{"compound": "α-cristobalite SiO2(101) with 4.9 single Si-OH groups per nm²", "system": "etch step (*NH)2(*O)SiF + HF(g) + HF(g) → (*NH)(*O)SiF2···*NH2 + HF(g) (HF adding across the Si-N back bond, with a second HF as the proton's relay; NH in place of two of the site's O neighbours), 1.63 nm² cell", "method": "rev-vdW-DF2//r2SCAN+rVV10", "remark": "not checked against measurements; a better way to the gas may need less", "energy of the desorbed gaseous product relative to its adsorbed state [eV]": 0.62}
{"compound": "amorphous InGaZnO4 (cooled at 3 K/ps)", "system": "Zn atom (bonded to 4 O; 3.71 Å from the defect) at an O vacancy holding two H (charge +2; as one H on metal and a hydroxyl; the missing O was bonded to 1 In, 1 Ga and 1 Zn; nearest metals In at 2.0 Å, Ga at 2.0 Å, Zn at 2.5 Å, Zn at 2.9 Å and Ga at 2.9 Å)", "method": "LAK on r2SCAN geometries", "remark": "such values missed their lab check; a learned potential made the glass", "C_Q(⁶⁷Zn) [MHz]": -13.8}